DFT results

According to PBE+D3(BJ), a neutral vacancy on the arsenic sublattice in ZB InAs (32-atom cell, In-rich) (remark: doubtful: it includes the strain energy of another functional's geometry) has an E_form of 2.11 eV. According to GGA-PBEsol, ordered Hg₀.₅Zn₀.₅Te (112̄0) (space group R3m, #160) (6.7 Å film) has an EA of 3.96 eV. At the GGA-PBE level, a neutral O vacancy (site 7 of 9) in LaYO3 (space group P1) (30-atom cell) shows a mean outward relaxation of the nearest neighbours around the defect of 0.053 Å and a maximum host-atom displacement of 0.174 Å. At the r²SCAN level, ordered W₀.₅Mo₀.₅GeSi (1 1 0) (space group C2/m, #12) (6.0 Å film) shows a work function of 4.98 eV.